Computed values

unsupported (101) nanosheet comprising 5 cationic layers of m-HfO₂ (P21/c), pristine surface; HSE06 on r²SCAN+rVV10 geometries (remark: not checked against measurements; the k-mesh can miss a band edge); ionization energy of the surface with the higher vacuum level 8.04 eV; ionization energy of the surface with the lower vacuum level 7.29 eV; EA (higher-vacuum-level surface) 2.41 eV; E_vac − E_CBM on the side where the vacuum level is lower 1.66 eV; calculated bandgap energy (counting any surface states) 5.63 eV
free-standing (100) slab of tetragonal (P42/nmc) ZrO₂ with 8 cation layers, (a, b, c) = (3.6, 3.6, 5.2) Å for indexing, 2:1 F-for-O exchange on both faces, 2 O replaced per face per 37 Å² cell; r²SCAN+rVV10 (remark: not checked against measurements; the k-mesh can miss a band edge); ionisation potential averaged over the two faces 9.80 eV; electron affinity χ (two-surface average) 5.06 eV; calculated bandgap energy (counting any surface states) 4.74 eV
vacuum-separated Hf₀.₅Zr₀.₅O₂ (011) slab containing 8 cation planes and constructed from the non-centrosymmetric orthorhombic structure (space group Pca2_1), [001] polar axis, Hf and Zr on alternating atomic planes, adsorption of 4 H₂O per face plus transfer of 1 H⁺ from the positive to the negative face in each 37 Å² cell; r²SCAN+rVV10 (remark: the same calculation in HSE06 missed its lab check; some molecules are loosely bound and turn easily; sensitive to the arrangement of H; the k-mesh can miss a band edge); ionisation potential from the bulk valence band maximum at the positively polarised face 7.10 eV; bulk-based ionization potential (IP) of the negative polar face 5.84 eV
free-standing (0001) film of 6 cation layers cut from layered hexagonal (P63/mmc) AlN, bare slab, Miller indices for a 3.3 × 3.3 × 4.1 Å cell; r²SCAN+rVV10 (remark: the same calculation in HSE06 missed its lab check; the k-mesh can miss a band edge); ionization energy from the bulk VBM averaged over both surfaces 5.03 eV
free-standing TiO₂ in the rutile structure (P42/mnm, (100) slab, thickness = 3 cation layers), pristine surface; r²SCAN+rVV10 (remark: not checked against measurements; the k-mesh can miss a band edge); ionisation potential averaged over the two faces 8.11 eV; electron affinity χ (two-surface average) 5.56 eV; calculated bandgap energy (counting any surface states) 2.55 eV
unsupported w-ZnO(11-20) film (P6_3mc, 10 cation layers), HF adsorbed on both faces, 1 per 29 Å² on each; r²SCAN+rVV10 (remark: not checked against measurements; sensitive to the arrangement of H; the k-mesh can miss a band edge); ionisation potential averaged over the two faces 7.16 eV; electron affinity χ (two-surface average) 5.63 eV; calculated bandgap energy (counting any surface states) 1.53 eV